When PZT 50/50 [I4mm] is calculated with r2SCAN meta-GGA, the formation enthalpy is -2.61 eV per atom.